DFT results

MgMo5Se8 [#216] by MACE-MPA-0 (machine-learned potential) => polycrystalline longitudinal sound velocity 4.442 km s⁻¹, aggregate shear-wave velocity VS 1.546 km s⁻¹, θD^el 187.7 K
Ag3Cd [#221], on the lattice of Ag3In by PET-OMAD-S (machine-learned potential) => polycrystalline longitudinal sound velocity 3.545 km s⁻¹, aggregate shear-wave velocity VS 1.749 km s⁻¹, θD^el 224.1 K
rock salt hafnium nitride by CHGNet 0.3.0 (machine-learned potential) => polycrystalline longitudinal sound velocity 4.738 km s⁻¹, aggregate shear-wave velocity VS 1.810 km s⁻¹, θD^el 269.8 K; vs measured: Debye temperature = 291 K (NaCl type, 298 K, diffraction, X-ray Debye-Waller factors)
Mn2Mo [#12] by GGA-PBEsol => polycrystalline longitudinal sound velocity 6.121 km s⁻¹, aggregate shear-wave velocity VS 2.778 km s⁻¹, θD^el 403.5 K